First-principles data

Compound; Symmetry; Case; Method; Remark; Defect-induced change in the 3d binding energy of one arsenic atom 1.5 Å from the center of the defect (initial-state model, relative to the perfect crystal) [eV]; Average change in arsenic 3d binding energy from its perfect-crystal value for 3 atoms 3.2 Å from the defect center (initial-state approximation) [eV]; Average change in arsenic 3d binding energy from its perfect-crystal value for 6 atoms 4.2 Å from the defect center (initial-state approximation) [eV]
zinc-blende AlAs; F-43m; hydrogen at an interstitial site (H_i), in the q = +1 charge state; r²SCAN; such values missed their lab check; 1.20; 0.48; 0.32